Computed values

1. anatase-phase TiO2/ZrO2 superlattice with (001) interfaces, 2 + 2 cation planes per period, cell relaxed to zero stress, P21/m: r2SCAN+rVV10 (remark: not checked against measurements) calculated electronic band gap 3.03 eV
2. elemental ruthenium in P6_3/mmc, impurity-diffusion jump of one gallium atom into a neighboring ruthenium vacancy, 2.7 Å hop along (1, 1, 0) in fractional coordinates: r2SCAN + a wind-force scattering model (remark: this method missed its lab check; its sign is often wrong in transition metals) wind effective valence times resistivity, K, with the current parallel to the atomic jump (negative sign for a wind force along the electron flow) 62 μΩ cm
3. dipolar dissociation (DD) channel e⁻ + SiF2ClBr → Cl⁻ + [SiF2Br]⁺ + e⁻ (gas phase): PBE0-D3(BJ)//ωB97X-D3(BJ) (remark: not checked against measurements) thermochemical reaction threshold ΔE(0 K) 9.72 eV
4. CF3COOH adsorbed on amorphous SiO2 with 2.1 OSiMe3 and 2.1 OH per nm², coverage 0.69 per nm², reacted: C3H4O2F3 (with CH3 from the surface, on Si): ωB97M-V//r2SCAN+rVV10 (remark: not checked against measurements; one small patch, and a learned potential made the glass; the surface is metastable, as it has a lower form; other products may be lower) energy of reactive adsorption from the gas phase, negative for exothermic adsorption -1.78 eV
5. the gas-phase dissociative ionization e⁻ + C5F10O → CF3C(O)C(CF3)2⁺ (as loosely held pieces) + F + 2 e⁻, parent molecule: perfluoro(3-methyl-2-butanone): ωB97M-V//ωB97X-D3(BJ) thermochemical reaction threshold ΔE(0 K) 12.15 eV
6. *BH2F → *BH2 + *F over W(110): optB88-vdW//rev-vdW-DF2 (remark: not checked against measurements) ΔEr (each adsorbed species calculated separately) -0.22 eV
7. alpha-aluminum(III) oxide, substitutional Sb impurity at the Al site, charge -1, spin 1/2, about C3 symmetry, nucleus: Al with 6 O at 1.80 to 1.99 Å, 3.94 Å from the atom with the most spin, mean of 3 alike: r2SCAN on HSE06 geometries e²qQ/h of ²⁷Al -5.09 MHz, spin density integrated over the atom's Voronoi cell 0.002 electrons
8. (Sc, Ta):Hf0.5Zr0.5O2, antipolar orthorhombic Pbca, Sc/(all cations) = 12.5%, Ta/(all cations) = 12.5%, relaxed lattice parameters and positions (zero stress), one Hf12Zr12Sc4Ta4O64 SQS, no configurational averaging: r2SCAN+rVV10 volume per cation 32.75 Å³
9. SiBr3Cl adsorbed on Si-terminated ZrSi2(021) (axes c < a < b): detailed balance with unit sticking on rev-vdW-DF2 (remark: this method missed its lab check on binding energies) log10 k_des(200 °C) in s⁻¹ 12.4, log10 k_des(300 °C) in s⁻¹ 13.1, log10 k_des(400 °C) in s⁻¹ 13.6
10. niobium trialuminide(110) slab in I4/mmm, outer planes as cut: Al2/AlNb/Al2/AlNb at depths of 0.0/1.4/2.7/4.1 Å, axes: 3.8 × 3.8 × 8.6 Å: r2SCAN+rVV10//rev-vdW-DF2 (remark: not checked against measurements) surface energy σ (at mid-range chemical potentials) 1.68 J m⁻²
11. gas-phase dissociative ionization e⁻ + cod → C8H11 (SMILES [CH]1/C=C\CC/C=C\C1) + H⁺ + 2 e⁻, parent molecule: 1,5-cyclooctadiene: PBE0-D3(BJ)//ωB97X-D3(BJ) thermochemical reaction threshold ΔE(0 K) 17.04 eV
12. gas-phase GaCl⁺ production via e⁻ + GaCl(NH3) → GaCl⁺ + NH3 + 2e⁻: CCSD(T)//ωB97X-D3(BJ) (remark: not checked against measurements) thermochemical reaction threshold ΔE(0 K) 10.30 eV